First-principles data

r²SCAN+rVV10 predicts that the (10-1) surface of Zr2TiTe6 (C2/m) (ending in Te over Zr) has an average surface stress (fxx + fyy)/2 (positive in tension) of 0.2 N/m. r²SCAN gives the (011) facet of orthorhombic SrPd2Al5 (#71) (a half-occupied layer of Sr termination above Al) a γ_surf of 1.31 J/m^2. r²SCAN predicts that N_Ge in Ge-I has a donor level (0/+) above Ev of 0.06 eV and an acceptor level (-/0) above Ev of 0.24 eV. r²SCAN with HSE06 band edges gives C_O in monoclinic Bi2TeO6 (#14) (site 4e at 0.31 0.15 0.01) a number of unpaired electrons per defect of charge +4 of 0.00, a number of unpaired electrons per defect of charge +3 of 1, a number of unpaired electrons per defect of charge +2 of 0.00, a number of unpaired electrons per defect of charge +1 of 1 and a number of unpaired electrons per defect of charge -2 of 0.00. r²SCAN predicts that the (001) facet of tetragonal Fe2MnAl (#107) (MnAl termination above 2 Fe and, on the other side, 2 Fe termination above MnAl) has an average surface energy of 2.26 J/m^2 and a directionally averaged mean tensile surface stress f of 0.5 N/m. r²SCAN predicts that tetragonal Sc3Pd12Sn (#123) has a Fermi-level density of states g(EF) in the presence of SOC of 0.53 per eV per atom. r²SCAN+rVV10 with HSE06 band edges predicts that In vacancy in Ba4In2Te2Se5 (P4/mbm) has a number of unpaired electrons per defect of charge +3 of 0.00, a number of unpaired electrons per defect of charge +1 of 0.00, a number of unpaired electrons per defect of charge -1 of 0.00, a number of unpaired electrons per defect of charge -2 of 1 and a number of unpaired electrons per defect of charge -3 of 0.00. r²SCAN predicts that the C_i-Cl_C associate in 4H-SiC (remark: Cl_C–C_i(+1) has rearranged away from the named sites; Cl_C–C_i(0) has rearranged away from the named sites) has a donor level (0/+) above Ev of 2.27 eV.